Q: What does PBEsol+DMFT give for Nb₂Mo₃ (space group R3̄m, No. 166) (at p = 6 GPa)?
A: The largest lasting magnetic moment of any d shell in the paramagnetic regime is 0.088 μ_B, the largest instantaneous d-electron local moment is 1.750 μ_B and the m*/m_band is 1.089.

Q: What does PBEsol+DMFT give for La₂Co₂SnSi (space group P4mm, No. 99)?
A: The largest lasting magnetic moment of any d shell in the paramagnetic regime is 0.689 μ_B, the largest instantaneous d-electron local moment is 1.534 μ_B and the m*/m_band is 2.278.

Task: estimate the PBEsol+DMFT result for CrGa (space group Cmcm, No. 63).
Answer: largest lasting magnetic moment of any d shell in the paramagnetic regime 1.351 μ_B, largest instantaneous d-electron local moment 2.456 μ_B and m*/m_band 2.646

Task: estimate the PBEsol+DMFT result for Sr2Li2CoO2S2 (space group I4/mmm).
Answer: largest lasting magnetic moment of any d shell in the paramagnetic regime 2.802 μ_B and largest instantaneous d-electron local moment 2.848 μ_B

Q: What does PBEsol+DMFT give for Cs2VF4 (space group I4/mmm)?
A: The largest lasting magnetic moment of any d shell in the paramagnetic regime is 2.972 μ_B and the largest instantaneous d-electron local moment is 3.006 μ_B.

Task: estimate the PBEsol+DMFT result for KLaTi2O6 (space group C2/m) (-2% uniaxial strain along [010]).
Answer: largest lasting magnetic moment of any d shell in the paramagnetic regime 0.030 μ_B and largest instantaneous d-electron local moment 1.203 μ_B

Task: estimate the PBEsol+DMFT result for PtPd₂ (space group P3̄m1, No. 164) (+3% equibiaxial strain in (0001), other strain components zero).
Answer: largest lasting magnetic moment of any d shell in the paramagnetic regime 0.108 μ_B, largest instantaneous d-electron local moment 0.732 μ_B and m*/m_band 1.131

Q: What does PBEsol+DMFT give for MnHfF₆ (space group R3̄, No. 148) (lattice parameters set to MnTiF₆ values)?
A: The largest lasting magnetic moment of any d shell in the paramagnetic regime is 4.908 μ_B and the largest instantaneous d-electron local moment is 4.918 μ_B.

Task: estimate the PBEsol+DMFT result for NiCoO₂ (space group R3̄m, No. 166) ((0001) biaxial strain, ε = +1.2%).
Answer: largest lasting magnetic moment of any d shell in the paramagnetic regime 0.739 μ_B, largest instantaneous d-electron local moment 1.136 μ_B and m*/m_band 4.385

Q: What does PBEsol+DMFT give for Y₄RuAg₃ (space group P4/mmm, No. 123)?
A: The largest lasting magnetic moment of any d shell in the paramagnetic regime is 0.035 μ_B, the largest instantaneous d-electron local moment is 1.454 μ_B and the m*/m_band is 1.017.

Q: What does PBEsol+DMFT give for MnCo₃Ga₄ (space group P4/mmm, No. 123)?
A: The largest lasting magnetic moment of any d shell in the paramagnetic regime is 2.747 μ_B and the largest instantaneous d-electron local moment is 3.117 μ_B.

Q: What does PBEsol+DMFT give for Fe₄Pd₃Pt (space group C222, No. 21)?
A: The largest lasting magnetic moment of any d shell in the paramagnetic regime is 2.769 μ_B and the largest instantaneous d-electron local moment is 2.921 μ_B.

Q: What does PBEsol+DMFT give for Ag2FeBr4 (space group Cmmm)?
A: The largest lasting magnetic moment of any d shell in the paramagnetic regime is 3.892 μ_B and the largest instantaneous d-electron local moment is 3.906 μ_B.

Q: What does PBEsol+DMFT give for NaMoCl₆ (space group R3̄, No. 148) (uniaxial [0001] strain of +3%, laterally clamped)?
A: The largest lasting magnetic moment of any d shell in the paramagnetic regime is 0.925 μ_B, the largest instantaneous d-electron local moment is 1.816 μ_B and the m*/m_band is 1.809.

Q: What does PBEsol+DMFT give for InMnSn (space group P4/nmm, No. 129)?
A: The largest lasting magnetic moment of any d shell in the paramagnetic regime is 3.392 μ_B and the largest instantaneous d-electron local moment is 3.559 μ_B.

Task: estimate the PBEsol+DMFT result for CoSi (space group Pnma, No. 62).
Answer: largest lasting magnetic moment of any d shell in the paramagnetic regime 0.190 μ_B, largest instantaneous d-electron local moment 1.337 μ_B and m*/m_band 1.435

Q: What does PBEsol+DMFT give for Zr₂RuIn (space group P4/mmm, No. 123) (at p = 4 GPa)?
A: The largest lasting magnetic moment of any d shell in the paramagnetic regime is 0.083 μ_B, the largest instantaneous d-electron local moment is 1.489 μ_B and the m*/m_band is 1.028.

Q: What does PBEsol+DMFT give for TiTa₃Nb₂N₆ (space group R32, No. 155)?
A: The largest lasting magnetic moment of any d shell in the paramagnetic regime is 0.074 μ_B, the largest instantaneous d-electron local moment is 1.580 μ_B and the m*/m_band is 1.067.

Task: estimate the PBEsol+DMFT result for TiMoSi₃C₅ (space group P3m1, No. 156) ((0001) biaxial strain, ε = +1%).
Answer: largest lasting magnetic moment of any d shell in the paramagnetic regime 0.238 μ_B, largest instantaneous d-electron local moment 1.765 μ_B and m*/m_band 1.114

Task: estimate the PBEsol+DMFT result for TiPtS₂Te₂ (space group P3m1, No. 156).
Answer: largest lasting magnetic moment of any d shell in the paramagnetic regime 0.343 μ_B, largest instantaneous d-electron local moment 1.466 μ_B and m*/m_band 1.298

Q: What does PBEsol+DMFT give for TaNbSi₃C₅ (space group P3m1, No. 156) (at p = 6 GPa)?
A: The largest lasting magnetic moment of any d shell in the paramagnetic regime is 0.084 μ_B, the largest instantaneous d-electron local moment is 1.628 μ_B and the m*/m_band is 1.023.

Task: estimate the PBEsol+DMFT result for BaFeO₃ (space group Pm3̄m, No. 221) ((001) biaxial strain, ε = -1.5%).
Answer: largest lasting magnetic moment of any d shell in the paramagnetic regime 3.721 μ_B and largest instantaneous d-electron local moment 3.889 μ_B

Q: What does PBEsol+DMFT give for MnCuZn6 (space group P4/mmm) (+2% biaxial strain in the (001) plane, other dimensions held)?
A: The largest lasting magnetic moment of any d shell in the paramagnetic regime is 2.887 μ_B and the largest instantaneous d-electron local moment is 3.119 μ_B.

Task: estimate the PBEsol+DMFT result for SbRh₃ (space group Pm3̄m, No. 221) ((001) biaxial strain, ε = -1.2%).
Answer: largest lasting magnetic moment of any d shell in the paramagnetic regime 0.058 μ_B, largest instantaneous d-electron local moment 1.225 μ_B and m*/m_band 1.161